crystal, case, functional, remark, ¹⁷O C_Q [MHz]
amorphous In-Ga-Zn oxide (In:Ga:Zn = 1:2:1), "O atom (bonded to 2 Ga and 1 Zn at 1.84 to 2.06 Å), defect-free, quenched sample 2", r2SCAN with semicore states, such values missed their lab check; a learned potential made the glass, 4.39